{"formula": "Sc₃CoPt₂", "sg": "#123", "case": "at p = 12 GPa", "xc": "PBEsol", "remark": "doubtful", "magnetic moment per atom [μ_B/atom]": 0.0}
{"formula": "VS", "sg": "#186", "case": "magnetic configuration: parallel", "xc": "WC", "magnetic moment per atom [μ_B/atom]": 1.2}
{"formula": "Gd₄BiSbC₄", "sg": "#123", "xc": "HSE06", "magnetic moment per atom [μ_B/atom]": 2.8}
{"formula": "Nb₂Ru₇Co₃", "sg": "#6", "xc": "r2SCAN", "magnetic moment per atom [μ_B/atom]": 0.3}